Within PBEsol, Mg2GaSi (No. 38) (-1.5% uniaxial strain along [100]) is found to have a theoretical band gap of 0.0 eV. RbCrS2 (R3m) was studied in PBEsol, where its orientationally averaged effective hole mass (harmonic average) equals 1.667 m₀, its Voigt–Reuss–Hill shear modulus equals 35.02 GPa, its VRH Young's modulus equals 87.96 GPa, its c11 equals 108.4 GPa, its c12 equals 38.10 GPa and its c13 equals 32.75 GPa.